Computed values

According to WC, CaHfN₂ [R-3m] has a calculated bandgap energy of 0.4 eV. At the HSE06 hybrid DFT level, K₂OsO₂Cl₄ [I4/mmm] shows a calculated bandgap energy of 3.5 eV.